* stannite copper zinc germanium selenide, niobium atom occupying a copper lattice site, 1 in 8: vdW-DF3-opt2 (remark: doubtful: it includes the strain energy of another functional's geometry) ΔE_sub 1.00 eV
* PbBiO2Cl [P21/m, no. 11], germanium atom occupying a bismuth lattice site, 1 in 8: DFT (r2SCAN) ΔE_sub 0.85 eV
* Ru3RhAl4 [P4/mmm, no. 123], tin atom occupying an aluminum lattice site (next to 4 Rh and 4 Ru), 1 in 16: hybrid DFT (HSE06) ΔE_sub 1.24 eV
* W3MoSe3Te5 [P3m1, no. 156], niobium atom occupying a tungsten lattice site (next to 6 Se), 1 in 9: hybrid DFT (HSE06) (remark: doubtful: it includes the strain energy of another functional's geometry) ΔE_sub -1.41 eV
* MgZr3N [Pmmm, no. 47], arsenic atom occupying a nitrogen lattice site, 1 in 6: MS0 (remark: doubtful: it includes the strain energy of another functional's geometry) ΔE_sub 3.52 eV
* L21 MnCo2Al, gold atom occupying a cobalt lattice site, 1 in 16: DFT (r2SCAN) ΔE_sub -0.08 eV
* ZnGa8Al2 [Cmmm, no. 65], tin atom occupying an aluminum lattice site, 1 in 6: MACE-MPA-0 (machine-learned potential) (remark: doubtful: it relaxed to a cell whose proportions differ from the given one's by over 8%) ΔE_sub 0.14 eV
* PbSnS2 [R-3m], Sb substituting for Sn, 1 in 7: MS-PBEl (remark: doubtful: it includes the strain energy of another functional's geometry) ΔE_sub 1.17 eV
* InGa3P3Sb [Pm], Pb substituting for In, 1 in 4: WC (remark: doubtful: it includes the strain energy of another functional's geometry) ΔE_sub 1.24 eV
* AlB2-type yttrium diboride, lead atom occupying an yttrium lattice site, 1 in 8: DFT (r2SCAN) ΔE_sub 4.14 eV
* La2MnIr3 [R-3m, no. 166], silver atom occupying an iridium lattice site, 1 in 12: DFT-PBEsol ΔE_sub 1.14 eV
* In6P2As3Sb [P-4m2, no. 115], tellurium atom occupying an antimony lattice site, 1 in 4: PET-OMat-S (machine-learned potential) ΔE_sub -0.53 eV
* InGa2AlP4 [P3m1, no. 156], thallium atom occupying an indium lattice site, 1 in 4: hybrid DFT (HSE06) ΔE_sub 1.09 eV
* stannite copper zinc germanium sulfide, silver atom occupying a germanium lattice site, 1 in 4: SevenNet-0 (machine-learned potential) ΔE_sub 1.82 eV
* MgPd4In3 [I4/mmm, no. 139], zinc atom occupying a magnesium lattice site, 1 in 4: hybrid DFT (HSE06) ΔE_sub 0.65 eV
* MoAlB4 [Immm, no. 71], fluorine atom occupying a boron lattice site, 1 in 16: DFT-PBEsol ΔE_sub 0.58 eV
* η2-AlCu, palladium atom occupying an aluminum lattice site (next to 5 Al and 6 Cu), 1 in 15: PET-MAD-S 1.6 (machine-learned potential) ΔE_sub -0.33 eV
* AgSe2NbO7 [Cmcm, no. 63], bismuth atom occupying a selenium lattice site, 1 in 8: HSE06+D3(BJ) ΔE_sub -0.15 eV
* W3Mo2Ge2Si8 [C2/m, no. 12], zinc atom occupying a germanium lattice site, 1 in 6: DFT-PBEsol ΔE_sub 0.46 eV
* Cu5Al4 [I4/mmm], Ni substituting for Cu (next to 4 Al and 8 Cu), 1 in 15: r2SCAN+rVV10 ΔE_sub -0.72 eV
* ZnInSn [F-43m, no. 216], aluminum atom occupying a zinc lattice site, 1 in 8: DFT (r2SCAN) ΔE_sub 0.18 eV
* Ti2WNi [Fm-3m], Mo substituting for Ti, 1 in 16: SOGGA (remark: doubtful: it includes the strain energy of another functional's geometry) ΔE_sub 0.41 eV
* NbSi2C3 [Cm, no. 8], nitrogen atom occupying a carbon lattice site (next to 2 Nb and 2 Si), 1 in 15: r2SCAN+SOC ΔE_sub -1.87 eV
* Sc6Si2C [Fm-3m], Zr substituting for Sc, 1 in 24: PET-OMAD-S (machine-learned potential) ΔE_sub 0.08 eV
* zirconium trisulfide [P21/m, no. 11], gallium atom occupying a sulfur lattice site (site 2 of 3), 1 in 36: rVV10 ΔE_sub 1.15 eV
* Mo3Pd13 [Amm2], Pt substituting for Pd (site 1 of 7), 1 in 26: MACE-MPA-0 (machine-learned potential) ΔE_sub -0.22 eV
* cesium tetrafluoroborate [Pnma, no. 62], radium atom occupying a cesium lattice site, 1 in 4: DFT-PBEsol (remark: doubtful: the cell isn't fully relaxed) ΔE_sub 1.57 eV
* MgHg3ZnTe5 [Cm, no. 8], selenium atom occupying a tellurium lattice site (site 3 of 5), 1 in 15: SOGGA (remark: doubtful: it includes the strain energy of another functional's geometry) ΔE_sub -0.08 eV
* Zr4Co7Ge6 [Im-3m, no. 229], aluminum atom occupying a cobalt lattice site (6-fold site), 1 in 14: MACE-MPA-0 (machine-learned potential) ΔE_sub 1.39 eV
* Mg3Cd2Zn3O8 [Pm, no. 6], indium atom occupying a zinc lattice site (site 3 of 3), 1 in 6: DFT (r2SCAN) ΔE_sub 0.28 eV
* B2 PdCu [Pm-3m, no. 221], silver atom occupying a palladium lattice site, 1 in 16: vdW-DF2 ΔE_sub 0.13 eV
* Hf5TiN6 [R32, no. 155], zirconium atom occupying a hafnium lattice site (site 1 of 2), 1 in 20: DFT-PBEsol ΔE_sub -0.05 eV